Calculations on Al₆Se₇ (P2₁/m) (+2% (100) biaxial strain, out-of-plane dimension fixed) with PBE yield a mean distance to the nearest neighbour of 2.559 Å, a shortest distance from Se to its first shell of neighbours of 2.477 Å and a longest distance from Se to its first shell of neighbours of 2.780 Å. Calculations on Ga₂Ca₅As₆ (Pbam) (-2.4% isotropic strain within the (100) plane) with r2SCAN yield a longest distance from Ga to its first shell of neighbours of 2.667 Å and a strain normal to the (100) plane of 1.112 %. Calculations on W2SO9 (Cmmm) with vdW-DF2 (remark: doubtful: it includes the strain energy of another functional's geometry) yield a formation energy of -1.49 eV per atom. With PET-OMat-S (machine-learned potential), we obtain for LiAlS₂ (lithium aluminum disulfide) (P3m1) (+1.5% isotropic strain within the (0001) plane) a volume of 20.6 Å³ per atom.